When Cu2TiSc (#6) (fixed ScZrCu2 cell) is calculated with PW91, the density of states within about 0.2 eV of the Fermi level is 0.979 states/eV per atom and the mean Fermi velocity is 1.732 10⁵ m/s. When ZrReS3Te (P3m1) (+1.2% biaxial strain in the (0001) plane) is calculated with DFT-r2SCAN, the density of states within about 0.2 eV of the Fermi level is 0.704 states/eV per atom. We ran DFT-r2SCAN on B2 GaNi and found that its density of states within about 0.2 eV of the Fermi level is 0.407 states/eV per atom, its mean Fermi velocity is 7.647 10⁵ m/s, its shear modulus (Hill average) is 50.06 GPa, its Young's modulus (Hill average) is 137.2 GPa, its elastic constant C12 is 164.1 GPa and its elastic constant C44 is 96.76 GPa. When δ-Ni3Nb (biaxial ε∥ = +1.2%, (010) plane) is calculated with AM05, the density of states within about 0.2 eV of the Fermi level is 0.658 states/eV per atom. We ran DFT-PBEsol on Ni4FeDy (#187) and found that its density of states within about 0.2 eV of the Fermi level is 1.712 states/eV per atom, its spin polarisation near the Fermi level is -72.63 % and its largest spin moment on one atom is 4.664 μB. When MoW2Si6 (#12) (biaxial ε∥ = +1%, (010) plane) is calculated with DFT-PBEsol, the density of states within about 0.2 eV of the Fermi level is 0.095 states/eV per atom, the energy relative to the unstrained cell is 4.292 meV/atom and the mean in-plane stress, positive in tension is 5.131 GPa. We ran AM05 on LaInBi (I41md) and found that its density of states within about 0.2 eV of the Fermi level is 0.533 states/eV per atom. We ran LDA (VWN) on Gd2MgGe2 (#127) and found that its density of states within about 0.2 eV of the Fermi level is 0.359 states/eV per atom, its spin polarisation near the Fermi level is -8.44 % and its largest spin moment on one atom is 6.961 μB. When MoNbS3Se (#156) (at 1.5 GPa) is calculated with PBE+D3(BJ), the density of states within about 0.2 eV of the Fermi level is 0.446 states/eV per atom. We ran DFT (LDA) on SnZnCd3Pt3 (#25) and found that its density of states within about 0.2 eV of the Fermi level is 0.349 states/eV per atom. We ran DFT-r2SCAN on MoLiN2 (#166) and found that its density of states within about 0.2 eV of the Fermi level is 0.510 states/eV per atom and its mean Fermi velocity is 3.709 10⁵ m/s. When Ga3AlN2As2 (Cm) is calculated with DFT-PBE, the density of states within about 0.2 eV of the Fermi level is 0.145 states/eV per atom.